DFT results

| crystal | space group | method | median phonon energy weighted by contribution to the resistivity at 77 K [meV] |
|---|---|---|---|
| InPtSc | P-62m | PBEsol + spin-orbit coupling | 5.7 |
| GaRu4ScZr2 | R-3m | r2SCAN | 17 |
| GeN2Ti3 | P63/mmc | r2SCAN | 22 |
| Pr3TiSb5 | P63/mcm | r2SCAN | 10 |
| Y3Ge5 | Fdd2 | r2SCAN | 8.3 |
| Bi2SbTe | R-3m | PBEsol + spin-orbit coupling | 8.6 |
| BaCu2Pt3 | P6/mmm | PBEsol + spin-orbit coupling | 10 |
| AlGa3Pd4Sr2 | P-4m2 | r2SCAN | 6.2 |
| Ag4AlMg | Amm2 | r2SCAN | 9.3 |
| Mg8Rh4B | Fd-3m | r2SCAN | 12 |
| NdPdAs | P63/mmc | r2SCAN | 11 |
| Bi4Sc5Te | I4/m | r2SCAN | 19 |
| PPtY | P-6m2 | PBEsol + spin-orbit coupling | 13 |
| Sc2MgRh3 | P4/mmm | r2SCAN | 15 |
| La6O2Sn3 | I4/mmm | r2SCAN | 11 |
| CuNiSb2Sr2 | P-6m2 | PBEsol + spin-orbit coupling | 12 |